DFT results

Within HSE06+SOC, holes in RbPt2Se3 (R-3m) is found to have a max. power factor/τ (T = 300 K) of 12 ×10¹⁰ W/(m K² s), a max. power factor/τ (T = 600 K) of 24 ×10¹⁰ W/(m K² s) and a max. power factor/τ (T = 900 K) of 34 ×10¹⁰ W/(m K² s). Within r²SCAN+SOC, hole transport in B$_5$Be$_6$CsNa$_2$O$_{15}$ (C2) (remark: The holes are so heavy that they may hop rather than move in bands, which the calculation assumes) is found to have a max. power factor/τ (T = 300 K) of 5.0 ×10¹⁰ W/(m K² s), a max. power factor/τ (T = 600 K) of 5.4 ×10¹⁰ W/(m K² s) and a max. power factor/τ (T = 900 K) of 5.4 ×10¹⁰ W/(m K² s). Within HSE06+SOC, n-type conduction in GePdZr (Pnma) is found to have a max. power factor/τ (T = 300 K) of 2.9 ×10¹⁰ W/(m K² s), a max. power factor/τ (T = 600 K) of 12 ×10¹⁰ W/(m K² s) and a max. power factor/τ (T = 900 K) of 24 ×10¹⁰ W/(m K² s). Within HSE06+SOC, hole transport in AsAuSr$_2$ (Fm$\bar{3}$m) is found to have a max. power factor/τ (T = 300 K) of 24 ×10¹⁰ W/(m K² s), a max. power factor/τ (T = 600 K) of 73 ×10¹⁰ W/(m K² s) and a max. power factor/τ (T = 900 K) of 130 ×10¹⁰ W/(m K² s).